Computed values

Crystal  Space group  Case  Method  Remark  Result
vacancy-compensated antipolar Pbca-HfO₂ (12.5 cation% Y, 6.25 cation% Ge, 3.12% of O sites vacant)  -  zero stress, one Hf₂₆Y₄Ge₂O₆₂ special quasirandom structure (SQS)  LDA  not checked against measurements  energy relative to the polar Pca21 phase -3.0 meV per formula unit
cubic Cu  Fm3̄m  interstitial C paired with Ru substituting for Cu, 108 atoms in the defect-free supercell  PBEsol on rescaled r2SCAN geometries  not checked against measurements; only an order of magnitude, with no vibrational entropy  log10 of the equilibrium pairing constant (the pairs' concentration over the product of the lone atoms', all per host atom, in dilute solution at 100 °C) 14.4; log10 of the equilibrium pairing constant (the pairs' concentration over the product of the lone atoms', all per host atom, in dilute solution at 400 °C) 8.3
amorphous InGaO_x (In/Ga = 3/1)  -  O atom (bonded to 4 In; 3.18 Å from the defect) at interstitial H (charge +1; as a hydroxyl; nearest metals In at 2.5 Å, In at 2.6 Å, In at 2.8 Å, In at 2.9 Å and In at 2.9 Å)  r2SCAN  not checked against measurements; a learned potential made the glass; without the cell's charged background, about 0.2 eV higher per unit of positive charge; with the core hole its sign may differ  initial-state O 1s binding-energy shift (relative to its element's mean in the defect-free film) 0.21 eV; initial-state O 1s binding-energy shift (relative to the same atom without the defect) 0.10 eV
wurtzite-type AlN containing Zr at 18.8% of cation sites and charge-balancing cation vacancies at 6.25% of cation sites  -  zero stress, one Al₃₆Zr₉N₄₈ special quasirandom structure (SQS)  r2SCAN  -  longitudinal sound speed along c at open circuit 8.60 km/s
α-cristobalite SiO₂(101) surface with 4.9 single silanol groups per nm²  -  band of the O-H stretch of OH bonded to Si (the lower in wavenumber of 2 such; one mode per cell) at the reacting site after the step Hf-O-H* + HfCl4 → Hf-O-HfCl3* + HCl (earlier: HfCl4 binds at O-H and loses Cl as HCl, then H2O replaces the grafted group's Cl with OH, releasing HCl (three times)), A_cell = 1.6 nm²  PBEsol  the product may have lower forms  mean length of the stretching bonds 0.979 Å
Ti-substituted Pca2₁ Hf₀.₅Zr₀.₅O₂, 6.25% of cation sites  -  (001)-oriented film, ε = +1% (biaxial), one Hf₁₅Zr₁₅Ti₂O₆₄ special quasirandom structure, monodomain, x1 along the long cell axis, x3 along P referenced to fluorite  r2SCAN+rVV10  -  clamped-ion piezoelectric constant e33 0.63 C/m²; internal-strain part of the piezoelectric constant e33 -2.82 C/m²; clamped-ion elastic constant C33 433 GPa
gas-phase reaction BaI2 → BaI + I  -  -  a collision-limit estimate on ωB97M-V//PBE0-D3(BJ)  not checked against measurements  log10 of an upper bound on the high-pressure rate constant in s⁻¹ (200 °C) -24.6; log10 of an upper bound on the high-pressure rate constant in s⁻¹ (300 °C) -17.6; log10 of an upper bound on the high-pressure rate constant in s⁻¹ (400 °C) -12.7
P21/c ZrO₂ co-doped with 6.25% Al and 6.25% Sc on the cation sublattice, charge-compensated by vacancies on 3.12% of O sites  -  zero stress, one Zr₂₈Al₂Sc₂O₆₂ special quasirandom structure (SQS)  HSE06 on r2SCAN+rVV10 geometries  not checked against measurements  calculated band gap (counting any defect levels) 5.1 eV
Ge–Sn bond cleavage in Ge(OH)₃-SnH₃ (a cluster model of GeSn) by HF₂⁻ in aqueous solution  -  extra explicit waters: 3, etchant: 1 M, mechanism: associative  LC-ωPBE-D3(BJ)/SMD//B3LYP-D4  this method missed its lab check  Gibbs energy of the reactant complex relative to the separated reactants (25 °C) 22.9 kJ/mol; Gibbs energy of the first transition state relative to the separated reactants (Ge-F forms, 25 °C) 44.0 kJ/mol; Gibbs energy of the first intermediate relative to the separated reactants (adduct, 25 °C) 38.8 kJ/mol; Gibbs energy of the second transition state relative to the separated reactants (Ge-Sn breaks, 25 °C) 128.6 kJ/mol; Gibbs energy of the second intermediate relative to the separated reactants (with the bond broken and a new group on the center, 25 °C) 116.9 kJ/mol; Gibbs energy of the third transition state relative to the separated reactants (Ge-F forms and H transfer, 25 °C) 130.7 kJ/mol
adlayer of RuCp on Ru(10-15)  -  lateral cell area: 1.69 nm²  rev-vdW-DF2  -  work function (0.6 per nm²) 4.44 eV; mean Bader charge per adsorbate (0.6 per nm²) 0.10 e; work function (1.2 per nm²) 4.17 eV; mean Bader charge per adsorbate (1.2 per nm²) 0.04 e; work function (1.8 per nm²) 3.97 eV; mean Bader charge per adsorbate (1.8 per nm²) 0.02 e
rutile-structured TiO₂  -  (110) film strained 25% of the way to the lattice of WO2, space group Imma  DD-PBE0 on r2SCAN+rVV10 geometries  not checked against measurements  calculated band gap 3.1 eV
amorphous In-Ga-Zn oxide (In:Ga:Zn = 4:1:1)  -  Zn atom (bonded to 4 O; 2.54 Å from the defect) at an O vacancy holding one H (charge -1; as H on metal; the missing O was bonded to 2 In, 1 Ga and 1 Zn; nearest metals Zn at 1.8 Å, In at 1.8 Å, Zn at 2.5 Å, In at 2.7 Å and In at 3.5 Å)  HSE06 on r2SCAN geometries  such values missed their lab check; a learned potential made the glass; it may ionize in a larger cell; metals trap two of the electrons, and in HSE06 such forms are almost never as stable as charge +1  quadrupole coupling C_Q of ⁶⁷Zn 43.8 MHz
gaseous tris(dimethylamido)(isopropyl)tin (Sn(iPr)(NMe2)3)  -  C atom (bonded to 3 H and C; one of 2 alike), free molecule  r2SCAN on r2SCAN+rVV10 geometries  -  Bader charge of C (ground state) -0.04 e; Bader charge of C (with the core hole, counting its charge) -1.10 e
Ga₂O₃ in the amorphous phase  -  Ga atom (bonded to 5 O; to 4 O without the defect; 3.90 Å from the defect) at an O vacancy (charge +2; the missing O was bonded to 3 Ga; nearest metals Ga at 2.1 Å, Ga at 2.4 Å, Ga at 3.0 Å, Ga at 3.2 Å and Ga at 3.5 Å)  r2SCAN  not checked against measurements; a learned potential made the glass; the structure isn't a minimum in HSE06; includes a lasting rearrangement of the glass; without the cell's charged background, about 0.2 eV higher per unit of positive charge; with the core hole its sign may differ  initial-state Ga 1s binding-energy shift (relative to its element's mean in the defect-free film) 0.16 eV; initial-state Ga 1s binding-energy shift (relative to the same atom without the defect) 0.23 eV
3C-CSi  -  carbon–silicon divacancy, 3C polytype, charge -1, spin 1/2, about Cs symmetry, nucleus: Si with 4 C at 1.83 to 1.91 Å, 1.83 Å from the atom with the most spin, mean of 2 alike  HSE06  the isotropic part lacks core polarization  isotropic ²⁹Si hyperfine coupling a 30.3 MHz; axial ²⁹Si hyperfine coupling b (A∥ = a + 2b) 0.97 MHz
hexagonal GaN  P6₃mc  In replacing Ga at a mixed edge–screw threading dislocation with an a+c Burgers vector, b = 1/3⟨11-23⟩, line direction [0001], slip plane (11̄00), lowest-energy core found, one defect every 10.4 Å along the line  r2SCAN  -  distance from In to its nearest atom (in the bulk, charge 0) 2.11 Å; Löwdin charge of In (in the bulk, charge 0) 0.99 e; relaxation volume (in the bulk, charge 0) 7.5 Å³
Si* on Ir(100)  -  most favorable site, 1.7 Si atoms nm⁻²  r2SCAN+rVV10 on rescaled rev-vdW-DF2 geometries  the same calculation in rev-vdW-DF2 missed its lab check on pure metals; the real surface reconstructs, unlike this one  adsorption energy (Si taken from solid Si, negative if exothermic) -2.46 eV
one Sn atom on free-standing graphene with a six-atom hole (one ring) whose 6 rim atoms each carry one H  -  -  r2SCAN+rVV10  not checked against measurements  barrier to pass through the sheet from where it lands 1.73 eV
zinc-blende AsGa  F4̄3m  V_As-mediated P_As diffusion, path: the lowest for long-range travel, charge +1  r2SCAN  a rival form or path lies close; this method missed its lab check  lowest principal value of the saddle's elastic dipole less the ground state's orientation average (positive if it expands the crystal) -6.5 eV; middle principal value of the saddle's elastic dipole less the ground state's orientation average (positive if it expands the crystal) -1.1 eV; highest principal value of the saddle's elastic dipole less the ground state's orientation average (positive if it expands the crystal) 15.2 eV
first intermediate in the aqueous cleavage of the Si-N bond of Si(NH2)3-NH2 (a cluster model of silicon nitride) by H3PO4 with H3O⁺  -  3 further explicit waters, etchant at 1 mol/L, its parts already together, associative path; at this point: adduct  B3LYP-D4/C-PCM  -  Si-N distance (bond to the leaving group) 1.941 Å; Si-O distance (new bond) 1.844 Å; angle between the new bond and the bond to the leaving group 177 degrees
fluorinated anatase TiO₂(101) carrying 10.3 F/nm²  -  ligand transfer F* + TiCl4 → Cl* + TiFCl3, which hands Cl to a top Ti atom (originally bonded to 4 O and 2 F), A = 1.16 nm² per surface cell  rev-vdW-DF2//r2SCAN+rVV10  r2SCAN+rVV10 missed its lab check on barriers; a lower path may exist  activation barrier (from the adsorbed state) 0.81 eV; transition-state energy (relative to the separated reactants) 0.52 eV; reverse barrier (from the adsorbed products) 0.81 eV; overall barrier (largest rise from any state to a later one, desorption included) 0.81 eV
N out-diffusion at the W(110) surface  -  initial state: most stable subsurface site down to 2.15 Å, final state: most stable surface site, 1.8 N atoms nm⁻²  rev-vdW-DF2  -  overall barrier (without zero-point energy) 0.16 eV; zero-point correction to the barrier -0.02 eV; rate prefactor (300 °C) 6.1e+12 s⁻¹
isolated neutral Tc–Pd atom pair  -  unrestricted formalism, lowest electronic state obtained  scalar-relativistic r2SCAN  -  net number of unpaired spins (0.3 Å apart) 1; net number of unpaired spins (0.35 Å apart) 3; net number of unpaired spins (0.4 Å apart) 1; net number of unpaired spins (0.45 Å apart) 3; net number of unpaired spins (0.5 Å apart) 5; net number of unpaired spins (0.7 Å apart) 3
initially bare TiN(100), then modified (N replaced by 3 Cl: 1.4 per nm²)  -  recoil ejection of Cl from the surface, Cl recoil perpendicular to and away from the surface, outermost site, 1 Cl–Ti surface bond, cell area 0.71 nm², 0 K  r2SCAN molecular dynamics  not checked against measurements  outward kinetic energy left to the Cl once it has escaped (estimated after a recoil of 6.292 eV) 2.03 eV
polar Pca2₁ phase of Hf₀.₅Zr₀.₅O₂ with 3.12 cat.% Sr and compensating vacancies on 1.56% of O sites  -  (001) film, +2% epitaxial strain, one Zr₁₆Hf₁₅SrO₆₃ SQS supercell  PBEsol  not checked against measurements  lattice constant a 5.358 Å; lattice constant b 5.141 Å; lattice constant c 5.020 Å
initially bare Mo(110), after adsorbing 4.8 Cl per nm²  -  reaction Cl(g) → Cl(surface), 0.84 nm² cell  rev-vdW-DF2//r2SCAN+rVV10  r2SCAN+rVV10 missed its lab check  mean reaction energy (from zero up to this coverage) -4.42 eV
2H-MoS2  P63/mmc  interstitial Pt, in the growth that favours it most, with chemical potentials relative to the elements of -0.09 eV for Pt  r2SCAN+rVV10 with HSE06 band edges  a lower state may be missing; not checked against measurements  formation energy with Fermi level at valence band top (charge 0) 1.83 eV; formation energy with Fermi level in mid gap 1.83 eV
SbCl₂I → SbClI + Cl (gas phase)  -  -  r2SCAN-D4//ωB97X-D3(BJ)  not checked against measurements  bond dissociation energy at 0 K 3.29 eV
silicon-rich amorphous SiN:H containing 13 at.% hydrogen (modeled as Si₅₂N₅₆H₁₆)  -  reaction Si-Si + H2O → Si-OH + H-Si of one molecule with one Si-Si bond, one 2.26 Å bond screened for low saddle-point energy, nearest neighbours 3 N plus 1 Si for the attacked Si and 3 N plus 1 Si for the leaving Si, whose remaining bonds lie 96°, 109° and 122° from this one  r2SCAN+rVV10  the glass is a bond-switching model  zero-point correction to the energy of the molecule beside the bond before it reacts (relative to the free gas and the empty glass) 0.10 eV; zero-point correction to the reaction energy (from the free gas and the empty glass) 0.07 eV
bilayer van der Waals heterostructure of HfS₂ on GaS in the antiparallel AbbA CbA configuration  -  atomic planes listed from the bottom, A/B/C for anions, layers strained to share one in-plane unit cell  rev-vdW-DF2 with spin-orbit coupling  not checked against measurements  valence band maximum relative to the vacuum above (at 0.20 of the way from Γ to K) -6.311 eV; share of the valence band maximum on layer 1 from the bottom 82 %; share of the valence band maximum on layer 2 from the bottom 18 %; conduction band minimum relative to the vacuum above (at M) -5.378 eV; share of the conduction band minimum on layer 1 from the bottom 1 %; share of the conduction band minimum on layer 2 from the bottom 99 %
amorphous InGaO_x (In/Ga = 1/5)  -  Ga atom (bonded to 4 O; 2.65 Å from the defect) at an O vacancy (charge +2; the missing O was bonded to 3 Ga; nearest metals Ga at 2.1 Å, Ga at 2.6 Å, Ga at 2.7 Å, Ga at 3.1 Å and Ga at 3.4 Å)  r2SCAN  such values missed their lab check; a learned potential made the glass; includes a lasting rearrangement of the glass  quadrupole coupling C_Q of ⁷¹Ga 14.4 MHz; field-gradient asymmetry η 0.75
gas-phase dissociation SiMe(vinyl) → Si(vinyl) + CH3  -  -  r2SCAN-D4//ωB97X-D3(BJ)  not checked against measurements  bond dissociation energy at 0 K 2.84 eV